HSE06//r2SCAN+rVV10 run on clean p(2×2)-reconstructed Ge(100) surface with asymmetric (buckled) dimers after uptake of 4.7 I atoms/nm², removal of one surface atom as GeI(g), 1.28 nm² slab cell (remark: not checked against measurements; an upper bound) finished: ΔE_removal at the most favorable site found, with any ligands drawn from the surface = 4.32 eV